Simulation summary

Q: What does r2SCAN with semicore states give for a Ga atom (bonded to 4 O at 1.82 to 1.91 Å) in indium gallium oxide (amorphous, 1 In per 5 Ga) (undefected host, quenched structure no. 2) (remark: such values missed their lab check; a learned potential made the glass)?
A: The ⁷¹Ga C_Q is 14.2 MHz.